Q: What does DFT-HSE06 give for PdCaO3 in Pnma?
A: The calculated direct band gap is 1.70 eV and the calculated Eg^SOC is 1.56 eV.

Q: What does DFT-HSE06 give for LiGaS2O8 in C2/m?
A: The calculated direct band gap is 6.71 eV and the calculated Eg^SOC is 6.47 eV.

Q: What does DFT-HSE06 give for Cd2At3Br in Pmm2?
A: The calculated direct band gap is 2.00 eV, the calculated Eg^SOC is 1.18 eV and the calculated minimum vertical band gap in the presence of SOC is 1.18 eV.

Task: estimate the DFT-HSE06 result for AgLuEuTe3 in Cmcm.
Answer: calculated direct band gap 1.40 eV

Q: What does DFT-HSE06 give for BiSnSe in P3m1?
A: The calculated direct band gap is 0.40 eV and the calculated Eg^SOC is 0.00 eV.

Q: What does DFT-HSE06 give for KCsCN2 in Cm?
A: The calculated direct band gap is 4.00 eV and the calculated Eg^SOC is 3.97 eV.

Q: What does DFT-HSE06 give for RbCdAuS2 in Pcca?
A: The calculated direct band gap is 3.37 eV, the calculated Eg^SOC is 2.90 eV and the calculated minimum vertical band gap in the presence of SOC is 3.24 eV.
In experiments on RbCdAuS2 (orthorhombic), the band gap is 2.81 eV.

Q: What does DFT-HSE06 give for Mg3PoO6 in R-3?
A: The calculated direct band gap is 3.30 eV, the calculated Eg^SOC is 3.20 eV and the calculated minimum vertical band gap in the presence of SOC is 3.33 eV.

Q: What does r2SCAN+rVV10 give for PuCuRbCl5 in C2/c?
A: The calculated direct band gap is 0.95 eV and the calculated Eg^SOC is 0.84 eV.

Task: estimate the DFT-HSE06 result for LaKFr2Br6 in Fm-3m.
Answer: calculated direct band gap 5.30 eV, calculated Eg^SOC 5.19 eV and calculated minimum vertical band gap in the presence of SOC 5.19 eV

Q: What does DFT-HSE06 give for C6H6MnO6S in Pnma?
A: The calculated direct band gap is 3.03 eV.

Task: estimate the DFT-HSE06 result for NpLiICl4 in C2/m.
Answer: calculated direct band gap 2.36 eV

Task: estimate the DFT-HSE06 result for CmAtO5 in C2/c.
Answer: calculated direct band gap 0.76 eV

Task: estimate the r2SCAN+rVV10 result for PuZnCsTe3 in Cmcm.
Answer: calculated direct band gap 0.74 eV and calculated Eg^SOC 0.43 eV

Q: What does DFT-HSE06 give for EuSn(AsO4)2 in C2/m?
A: The calculated direct band gap is 0.58 eV.

Task: estimate the DFT-HSE06 result for RuBa3N3 in P63/m.
Answer: calculated direct band gap 0.50 eV

Task: estimate the DFT-HSE06 result for Ni3O5H4 in P-3m1.
Answer: calculated direct band gap 4.67 eV

Task: estimate the DFT-r2SCAN result for Mn2TiS4 in C2/m.
Answer: calculated direct band gap 0.29 eV

Task: estimate the DFT-HSE06 result for Rb4AmO4 in C2/m.
Answer: calculated direct band gap 1.26 eV

Task: estimate the DFT-HSE06 result for SnIrSe in P21/c.
Answer: calculated direct band gap 1.37 eV, calculated Eg^SOC 0.91 eV and calculated minimum vertical band gap in the presence of SOC 1.13 eV

Q: What does DFT-HSE06 give for AgBCl4 in P-42c?
A: The calculated direct band gap is 5.49 eV and the calculated Eg^SOC is 5.27 eV.

Task: estimate the DFT-HSE06 result for BiAg2Rb4As in Amm2.
Answer: calculated direct band gap 1.57 eV, calculated Eg^SOC 1.33 eV and calculated minimum vertical band gap in the presence of SOC 1.40 eV

Q: What does DFT-r2SCAN give for AlCuF6 in R-3?
A: The calculated direct band gap is 2.01 eV.

Q: What does DFT-HSE06 give for CdSmRbSe3 in Cmcm (remark: 4f levels left out)?
A: The calculated direct band gap is 2.93 eV.